Calculated properties

With DFT (r2SCAN), we obtain for LaSm3Bi8O18 (space group P1, #1) a density of 8.67 g/cm³ and an energy above competing phases of 34 meV/atom.

With DFT (r2SCAN), we obtain for Pd2Pt2Te (space group Cmcm, #63) a volume of 19 Å³/atom.

Calculations on BaCdSiS4 (space group Ama2, #40) with DFT (r2SCAN) yield a net magnetic moment of 0.0 μB/atom.

Calculations on AcGaO3 (space group R-3c) with GW (G₀W₀@r2SCAN) yield a calculated band gap of 5.3 eV.

Calculations on the (010) face of AlTaO4 (aluminum tantalate) (space group P2/c, #13) with DFT (r2SCAN) yield a surface energy of 1.2 J/m2.

With PBEsol, we obtain for MgO: MgO with 1 B and 2 H added, and 1 Mg removed, in charge state +1, structure 4b32b8 an energy from the start of -1.81 eV.

Calculations on CdTaF7 (space group Cmcm, #63) with DFT (r2SCAN) yield a volume of 17 Å³/atom.

With r2SCAN+rVV10, we obtain for Td-tungsten ditelluride a net magnetic moment of 0.0 μB/atom.